Computed values

Calculations on Bi2Ge3Te6 [R3m] with r2SCAN meta-GGA yield a plasmonic figure of merit −ε′/ε″ at 1064 nm of 0.00, a 1064 nm reflectivity of 62 % and a reflectance contrast between polarisations at 1064 nm of 2 points.